Computed values

| Formula | Case | Theory | Remark | Result |
|---|---|---|---|---|
| α-cristobalite SiO₂(101) with 4.9 × 10¹⁴ F atoms per cm² | etch step (*O)2SiF2 + HF(g) + H2O(g) → (*O)SiF3 + *OH + H2O(g) (HF breaking the Si-O back bond, with H2O as the proton's relay; once the site has reacted with 1 HF), cell area 1.63 nm² | r²SCAN+rVV10 | this method missed its lab check on barriers | activation barrier relative to the adsorbed state 0.65 eV; transition-state energy vs. reactants at infinite separation -0.28 eV; reverse activation energy from the adsorbed products 0.51 eV |
| otherwise H-terminated Si(001)-(2×1) with rebonded SB steps | reaction SiHCl3(g) → SiCl3* + H* (dissociative adsorption) at two neighbouring rebonded atoms at a step's foot (bare Si and bare Si), surface supercell of 4.73 nm² | r²SCAN+rVV10 | this method missed its lab check on barriers | activation barrier relative to the adsorbed state 0.07 eV; saddle-point energy relative to the separated reactants -0.28 eV; activation energy for the back reaction 2.44 eV; overall kinetic barrier (largest cumulative energy climb between any state and a later one) 0.07 eV |